A 2D sheet of Ta₃TeI₇ [#186] (thickness of 2 layers) was studied in r2SCAN+D3(BJ), where its cleavage energy equals 0.3 J/m².